{"compound": "solid HgBr2", "system": "molecular crystal, space group Cmc21, 2 formula units per primitive cell", "method": "rev-vdW-DF2", "mean Hg-Br bond length [Å]": 2.539, "shortest intermolecular Br-Br contact [Å]": 3.66, "shortest intermolecular Hg-Br contact [Å]": 3.16}